First-principles data

crystal & case & functional & remark & segregation energy from a substitutional site in bulk W (negative if bound) [eV] \\
\hline
bcc W symmetric tilt Σ9 (114)/[1-10] GB with Ni solute & W-site substitution, d = 1.3 Å from the GB plane, GB area per solute 0.85 nm² & DFT (r2SCAN) & this method missed its lab check & -1.10 \\